Calculated properties

Task: estimate the B3LYP result for vacancy-ordered double perovskite Cs2TeBr6.
Answer: E_form -1.17 eV/atom

Task: estimate the r2SCAN meta-GGA result for NaAl11O17 (P63/mmc).
Answer: E_form -3.24 eV/atom

Q: What does PBE0 give for Fe4O5 (No. 63)?
A: The E_form is -1.61 eV/atom.

Q: What does optB88-vdW give for AgAuTe4 (No. 13)?
A: The E_form is -0.06 eV/atom.

Task: estimate the HSEsol result for half-Heusler LaPdBi.
Answer: E_form -1.23 eV/atom

Task: estimate the r²SCAN+D4 result for YbAs (Fm-3m).
Answer: E_form -1.42 eV/atom
In the lab, it shows a formation enthalpy of -61.8 kcal/mol (NaCl structure).

Task: estimate the PBE0 result for LiGaO2 (Pna21).
Answer: E_form -2.13 eV/atom

Q: What does DFT (PBE) give for ZrB12 (No. 225)?
A: The E_form is -0.22 eV/atom.